{"compound": "Mg2HgZnS4", "space_group": "P3m1, #156", "method": "DFT (r2SCAN)", "mean atomic volume [A^3/atom]": 22.6}
{"compound": "BaGeAs2O8", "space_group": "C2/m, #12", "system": "(001) biaxial strain, ε = -1.6%", "method": "DFT (PBEsol)", "mean atomic volume [A^3/atom]": 13.7}